crystal & symmetry & case & method & result \\
\hline
(010) BiTaO$_4$ surface & Pnna, orthorhombic & terminated by a half-occupied layer of Bi over O & DFT-r2SCAN & half the trace of the surface stress tensor (tensile positive) -0.5 N/m \\
Bi1.5Cr0.5Te3 & R-3m & random alloy & r2SCAN+rVV10 & volume 32.9 A^3/atom \\